Computed values

| Formula | Space group | Theory | Result |
|---|---|---|---|
| WMoPt₂Al₄ | Pmmm | r²SCAN+SOC | density of electronic states g(E) within roughly 0.2 eV on either side of the Fermi level 0.593 states/eV per atom |
| PtZn2Al | Pmmn | PBEsol | density of electronic states g(E) within roughly 0.2 eV on either side of the Fermi level 0.273 states/eV per atom; G_Hill 46.03 GPa; Hill-averaged Young's modulus 124.9 GPa; νH 0.357; longitudinal acoustic velocity (polycrystalline average) 4.456 km/s; polycrystalline transverse sound velocity 2.104 km/s |